Calculated properties

When HgSSeZn in R3m, no. 160 is calculated with PET-OMAD-S (machine-learned potential), the lowest optical-branch frequency at the BZ center (negative for an imaginary mode) is 18.90 cm-1.

We ran PET-OMat-S (machine-learned potential) on Ga₂TaZr₃ in P3̄m1, no. 164 and found that its lowest optical-branch frequency at the BZ center (negative for an imaginary mode) is 98.63 cm-1.